Simulation summary

Ga4N3P (P-43m, #215) by PET-OMat-S (machine-learned potential) -> GaN–GaP mixing energy (F-43m endmembers as reference) 197.5 meV per atom
Ga4NP3 (P-43m, #215) by PET-OMat-S (machine-learned potential) -> GaN–GaP mixing energy (F-43m endmembers as reference) 140.7 meV per atom